Calculated properties

Fm-3m K2SnCl6(100) on Fm-3m SrPo(100) | r²SCAN+rVV10 with HSE06 band edges | VBM of K₂SnCl₆ relative to SrPo: -4.82 eV | CBM of K₂SnCl₆ relative to SrPo: -2.62 eV